Simulation summary

1. ZrTa<sub>4</sub>Ru<sub>5</sub> in P4/mmm: DFT (r2SCAN) shortest Ta–Ru distance 2.64 angstrom, shortest Zr–Ru distance 2.95 angstrom
2. Eu<sub>2</sub>Pd<sub>3</sub>Si in R-3m: DFT (r2SCAN) shortest Pd–Si distance 2.63 angstrom, shortest Eu–Pd distance 3.04 angstrom
3. BiAm<sub>3</sub>O<sub>3</sub> in C2/m: DFT (r2SCAN) shortest Am–O distance 2.26 angstrom, shortest Bi–Am distance 3.36 angstrom
4. MgNbOsGa in F-43m: DFT (r2SCAN) shortest Mg–Ga distance 2.72 angstrom, shortest Mg–Nb distance 2.72 angstrom, shortest Nb–Os distance 2.72 angstrom
5. MoO<sub>2</sub>ICl in Cc: r2SCAN+rVV10 shortest Mo–O distance 1.70 angstrom, shortest Mo–Cl distance 2.33 angstrom, shortest Mo–I distance 2.70 angstrom
6. NbVMo<sub>14</sub> in Cmmm: DFT (r2SCAN) minimum Mo–Mo interatomic distance 2.71 angstrom, shortest Nb–Mo distance 2.73 angstrom, shortest V–Mo distance 2.73 angstrom
7. BaLa<sub>2</sub>Pt<sub>9</sub> in R-3m: DFT (r2SCAN) minimum Pt–Pt interatomic distance 2.72 angstrom, shortest La–Pt distance 3.12 angstrom, shortest Ba–Pt distance 3.20 angstrom
8. RbYScBr<sub>6</sub> in P-31c: r2SCAN+rVV10 shortest Sc–Br distance 2.75 angstrom, shortest Y–Br distance 2.80 angstrom, shortest Rb–Br distance 3.36 angstrom
9. LiTl<sub>2</sub>PbBr<sub>5</sub> in Cmc2<sub>1</sub>: r2SCAN+rVV10 shortest Li–Br distance 2.46 angstrom, shortest Pb–Br distance 2.96 angstrom, shortest Tl–Br distance 3.22 angstrom
10. WNi<sub>2</sub>Pt in I-4m2: DFT (r2SCAN) shortest Ni–Pt distance 2.58 angstrom, shortest W–Ni distance 2.58 angstrom
11. (C<sub>10</sub>H<sub>10</sub>N<sub>2</sub>I)(PF<sub>6</sub>) in C2/m: r2SCAN+rVV10 shortest C–H distance 1.08 angstrom, shortest C–N distance 1.34 angstrom, shortest P–F distance 1.62 angstrom, shortest N–I distance 2.27 angstrom
12. BaSb<sub>2</sub> in P2<sub>1</sub>/m: r2SCAN+rVV10 minimum Sb–Sb interatomic distance 2.90 angstrom, shortest Ba–Sb distance 3.53 angstrom
13. SrPuO<sub>2</sub>(SeO<sub>3</sub>)<sub>2</sub> in P-1: r2SCAN+U shortest Se–O distance 1.67 angstrom, shortest Pu–O distance 1.74 angstrom, shortest Sr–O distance 2.45 angstrom
14. CrRuZn<sub>2</sub> in P4mm: DFT (r2SCAN) shortest Cr–Ru distance 2.50 angstrom, minimum Zn–Zn interatomic distance 2.59 angstrom
15. Ti3VFe2 in P4/mmm: DFT (r2SCAN) shortest Ti–Fe distance 2.56 angstrom, shortest Ti–V distance 2.71 angstrom
16. CaZrPt<sub>2</sub>Ga<sub>2</sub> in P-3m1: DFT (r2SCAN) shortest Pt–Ga distance 2.54 angstrom, shortest Zr–Pt distance 2.89 angstrom, shortest Ca–Ga distance 3.24 angstrom